DFT results

Al2NbTi3 in No. 123 by r2SCAN => DOS near EF (about ±0.2 eV) 0.754 states/eV per atom